{"formula": "Mo(111) with adsorbed SiBr₂", "xc": "detailed balance with unit sticking on RPBE//rev-vdW-DF2", "remark": "the same calculation in rev-vdW-DF2 missed its lab check on binding energies", "log10 of the thermal desorption rate constant k_des in s⁻¹ at 200 °C": -12.6, "log10 of the thermal desorption rate constant k_des in s⁻¹ at 300 °C": -7.5, "log10 of the thermal desorption rate constant k_des in s⁻¹ at 400 °C": -4.0}